r2SCAN gives an In atom (bonded to 6 O; 3.78 Å from the defect) at an O vacancy (charge +2; the missing O was bonded to 3 In; nearest metals In at 1.8 Å, In at 2.1 Å, In at 2.5 Å, In at 3.3 Å and Ga at 3.3 Å) in amorphous In-Ga oxide (In:Ga = 2:1) (remark: not checked against measurements; a learned potential made the glass; includes a lasting rearrangement of the glass; without the cell's charged background, about 0.2 eV higher per unit of positive charge; with the core hole its sign may differ) an initial-state chemical shift of the In 1s binding energy from its mean in the defect-free film of -0.12 eV and an initial-state chemical shift of the In 1s XPS binding energy from the same atom's defect-free value of -0.38 eV. HSE06 gives a N_O-V_O pair in beta-gallia (O sites with 3 Ga ligands, mean bond length 1.91 Å, and 4 Ga ligands, mean bond length 2.01 Å, net spin moment 1 μB when the charge is 0 and 0 μB when it is -1, metastable geometry at charge -1) (remark: one charge is never the lowest (negative U)) an acceptor level (0/−1) above E_v of 3.31 eV and an acceptor level (0/−1) below E_c of 0.90 eV. RPBE on rescaled r2SCAN geometries predicts that a freestanding 0.65 nm (0001) film of Os (osmium) (P63/mmc, No. 194) (3 layers of atoms, upper face decorated with ordered nitrogen adatoms at an areal density of 7.7 nm⁻²) (remark: not checked against measurements) has a surface binding energy per adsorbed N atom with respect to ½ N2 (negative if favourable, not ZPE-corrected) of -0.02 eV. r2SCAN ΔSCF on r2SCAN+rVV10 geometries gives a C atom (in C2H6N; bonded to 3 H and N; one of 2 alike) of the adsorbed product of the step Ti(NMe2)4 → Ti(NMe2)3* + NMe2* on clean Ta(110) (adsorption density 0.81 nm⁻²) (remark: its lab check passed, but had no case like this; the product may have lower forms) a C 1s core-level binding energy relative to E_F (calibrated against one experimental peak) of 285.48 eV.